Calculated properties

Crystal	Space group	Theory	Result
Ba<sub>6</sub>MgSi<sub>2</sub>	Immm, #71	r²SCAN	Ba 5d projected DOS at the Fermi level (states/eV per Ba atom) 0.34; Si 3p projected DOS at the Fermi level (states/eV per Si atom) 0.12
Li<sub>2</sub>PaBr<sub>6</sub>	P-31c, #163	r2SCAN+rVV10 shifted to the HSE06 gap	n(0) 1.81; electronic dielectric constant 3.29; RI at 589 nm 1.85; birefringence in the long-wavelength limit 0.034; birefringence at 589 nm 0.038; Abbe number 37
La<sub>2</sub>AgSi	P2<sub>1</sub>/m, #11	r²SCAN	elastic constant C<sub>11</sub> 84.4 GPa; elastic constant C<sub>12</sub> 37.8 GPa; elastic constant C<sub>13</sub> 43.8 GPa; elastic constant C<sub>22</sub> 92.1 GPa; elastic constant C<sub>23</sub> 43.7 GPa; elastic constant C<sub>33</sub> 79.4 GPa
Fe<sub>3</sub>OF<sub>5</sub>	C2/m, #12	r2SCAN+U	formation energy per atom -2.38 eV per atom
VRuPt<sub>2</sub>	P4/mmm, #123	r²SCAN	N(E<sub>F</sub>) 0.69 per eV per atom
Na<sub>2</sub>AgCuBr<sub>6</sub>	P1, #1	HSE06	computed energy band gap 0.39 eV
Mg9In2Bi	P4/mmm	r²SCAN	In 5s projected DOS at the Fermi level (states/eV per In atom) 0.053; In 5p projected DOS at the Fermi level (states/eV per In atom) 0.66; Bi 6s projected DOS at the Fermi level (states/eV per Bi atom) 0.026; Bi 6p projected DOS at the Fermi level (states/eV per Bi atom) 0.34
Ba<sub>2</sub>V<sub>5</sub>O<sub>9</sub>	P4/mmm, #123	r2SCAN+U	volume dependence of the magnetic moment, ∂ln m/∂ln V 0.78; modulus of hydrostatic compression 162 GPa
monoclinic ThK3F7	Cm, no. 8	r²SCAN	effective mass of electrons 0.75 m₀
(NH<sub>4</sub>)<sub>3</sub>Zr<sub>2</sub>(SO<sub>4</sub>)F<sub>9</sub>·2H<sub>2</sub>O	C2/m, #12	r2SCAN+rVV10	energy above the convex hull 0.0 meV/atom; atomization energy per atom 4.31 eV per atom; density ρ 2.79 g/cm3
CsBa2Cl5	P21/c	r2SCAN+rVV10	formation energy per atom -2.86 eV per atom
Ca<sub>2</sub>ZnN<sub>2</sub>	I4/mmm, #139	r²SCAN	modulus of elasticity in shear 48.9 GPa; elastic modulus 124 GPa; Poisson's ratio σ 0.27; density ρ 3.61 g/cm3; modulus of hydrostatic compression 86.5 GPa; universal anisotropy factor A<sub>U</sub> 1.0
HfFe<sub>8</sub>Al<sub>3</sub>	P3m1, #156	r²SCAN	magnetization M 0.00 Bohr magnetons per atom
Cs<sub>3</sub>ScF<sub>6</sub> (cesium hexafluoroscandate)	P4/mnc, #128	r²SCAN	cesium 5p occupation number per atom 5.9; mean energy of the filled cesium 5p states measured from the valence band edge -4.68 eV; scandium 3d occupation number per atom 1.0; mean energy of the filled scandium 3d states measured from the valence band edge -1.41 eV; fluorine 2p occupation number per atom 5.7; mean energy of the filled fluorine 2p states measured from the valence band edge -0.79 eV
CoRuTe<sub>4</sub>	P2<sub>1</sub>/c, #14	r²SCAN	bare plasma frequency ω<sub>pl</sub> 1.90 eV; rms band velocity at the Fermi level 3.08 ×10⁵ m/s; bulk resistivity × electron mean free path 45.2 ×10⁻¹⁶ Ω m²; lowest Drude plasma frequency 1.54 eV; ħω_p (max) 2.14 eV; best-axis ρλ 37.1 ×10⁻¹⁶ Ω m²
Cs<sub>2</sub>NaSbS<sub>4</sub>	Fddd, #70	r2SCAN+rVV10	mean atomic volume 34.2 Å^3/atom